Calculated properties

With r2SCAN, we obtain for TaCoNi₂ (Cmcm) a magnetic moment of 0.0 μB/atom.

Calculations on Ta₃CdP₂S₂ (P6₃/mmc) with r2SCAN yield a magnetic moment of 0.0 μB/atom.

With r2SCAN, we obtain for Al₇CrO₁₂ (R3̄) a magnetic moment of 0.0 μB/atom.

Calculations on Nd₈(CN₂)₃N₆ (P2₁/m) with HSE06 (remark: 4f moments left out) yield a magnetic moment of 0.0 μB/atom.

Calculations on Al₅O₃N₃ (Pmm2) with r2SCAN yield a magnetic moment of 0.0 μB/atom.

With rev-vdW-DF2, we obtain for Tl₂SrS₂ (R3̄m) a magnetic moment of 0.0 μB/atom.

With rev-vdW-DF2, we obtain for InOCl (Pmmn) a magnetic moment of 0.0 μB/atom.

With r2SCAN, we obtain for Hf₂AlN MAX phase a magnetic moment of 0.0 μB/atom.